DFT results

Sr₅Ag₂Ga₂ (Cmce, No. 64); DFT-r2SCAN; DOS(EF) 0.81 per eV per atom